Calculated properties

| compound | case | functional | remark | core-level Al 2p3/2 binding-energy shift (relative to the substrate's own line) [eV] |
|---|---|---|---|---|
| clean α-Al<sub>2</sub>O<sub>3</sub>(0001) | surface Al atom (bonded to 3 O, and to F of the adsorbate; 0.4 Å above the adsorbate-free surface's top heavy atom) beside intact adsorbed BF3, coverage 0.73 × 10¹⁴ cm⁻² | PBEsol ΔSCF on r2SCAN+rVV10 geometries | its lab check passed, but had no case like this; partly dissociated, with a bond stretched by over 18% | 0.63 |